According to DFT (r2SCAN), Ti on Ag's site at the top of the slip by 1/6[11-2] on (111) in Ag (Fm-3m) (remark: not checked against measurements) has an E<sub>seg</sub> at the site nearest the fault plane, negative for binding of 0.036 eV, a minimum segregation energy among sites near the fault, negative if attractive of 0.003 eV and a change in fault energy per 1% of sites, estimated for a dilute random solid solution of 2.0 mJ/m².
According to BEEF-vdW on rescaled rev-vdW-DF2 geometries, the CoSi(100) slab with one Zr atom substituted at the Co site 0.9 Å below its Co/Si-terminated surface (Zr moves off-site on relaxation) (remark: the same calculation in rev-vdW-DF2 missed its lab check on pure metals; run without spin, though it may be magnetic; a host atom moved far off its site) has an E<sub>seg</sub> (vs. equivalent site 4.3 Å deep, negative when this site is preferred) of -2.91 eV.
According to rev-vdW-DF2, Rh_Si in IrSi(011) (Si termination, depth 2.7 Å) (shortest axis b, longest axis c) (remark: this method missed its lab check on pure metals; a whole plane shifted sideways, so it may depend on the slab's size; reference state: a whole plane shifted sideways, so it may depend on the slab's size) has an E<sub>seg</sub> (vs. equivalent site 4.5 Å deep, negative when this site is preferred) of 0.32 eV.
According to r²SCAN (VASP), Ga replacing B at the coherent twin interface with (111) twin plane in boron phosphide (F-43m) (rotation-type twin, total supercell charge 0) (remark: not checked against measurements) has an E<sub>seg</sub> at the site nearest the fault plane, negative for binding of -0.123 eV.
At the RPBE on r²SCAN geometries level, Li substituting for Re at the I2 intrinsic stacking fault on (0001) in rhenium (P6<sub>3</sub>/mmc) (remark: not checked against measurements) shows an E<sub>seg</sub> at the site nearest the fault plane, negative for binding of -0.026 eV and a minimum segregation energy among sites near the fault, negative if attractive of -0.067 eV.
At the r²SCAN+rVV10 on rescaled rev-vdW-DF2 geometries level, the Al-terminated NiAl(100) slab with one Ir atom substituted for Al in its uppermost atomic plane (remark: the same calculation in rev-vdW-DF2 missed its lab check on pure metals) shows an E<sub>seg</sub> (vs. equivalent site 5.7 Å deep, negative when this site is preferred) of -1.44 eV.
At the PBEsol on r²SCAN geometries level, Li_i at the (0001) single Shockley SF (4,2) in silicon carbide (P6<sub>3</sub>mc) (6H polytype, Zhdanov symbol read towards the Si-terminated face, charge state q = +1) (remark: not checked against measurements) shows a segregation energy at the lowest site near the fault centre, negative if bound, from the lower-energy side of the polar fault of 0.000 eV.
According to PBEsol on r²SCAN geometries, Ti-site Ga at the energy barrier top for 1/3[-12-10] shear on (10-10) in titanium (P6<sub>3</sub>/mmc) (remark: not checked against measurements) has an E<sub>seg</sub> at the site nearest the fault plane, negative for binding of 0.314 eV and a minimum segregation energy among sites near the fault, negative if attractive of -0.105 eV.
According to rev-vdW-DF2, the TiN(100) surface with one Ti atom 2.2 Å below it replaced by H (side-of-vacancy site for H, vacancy formation energy included) (remark: this method missed its lab check on pure metals; reference state: run without spin, though it may be magnetic) has an E<sub>seg</sub> (vs. equivalent site 4.2 Å deep, negative when this site is preferred) of -0.53 eV.
According to DFT (r2SCAN), S-site P at the (111) ISF in zinc sulfide (F-43m) (net charge -1 e) (remark: not checked against measurements) has a dopant segregation energy at the site closest to the fault plane, taken from the side of the polar fault with the lower dopant energy, negative values meaning segregation is favored of 0.028 eV and a minimum segregation energy over sites near the planar fault, for the side of the polar fault on which the defect has the lower energy, negative if bound to the fault of 0.004 eV.
At the r²SCAN (VASP) level, Ga replacing Al at the coherent twin interface with (111) twin plane in scandium trialuminide (Pm-3m) (mirror twin) (remark: not checked against measurements) shows an E<sub>seg</sub> at the site nearest the fault plane, negative for binding of -0.039 eV.
At the BEEF-vdW on rescaled rev-vdW-DF2 geometries level, a single Ru-for-Al substitution 2.1 Å deep in the Al/Ru-terminated RuAl(110) slab (remark: the same calculation in rev-vdW-DF2 missed its lab check on pure metals; magnetic, but relaxed without spin; reference state: magnetic, but relaxed without spin) shows an E<sub>seg</sub> (vs. equivalent site 4.2 Å deep, negative when this site is preferred) of 0.01 eV.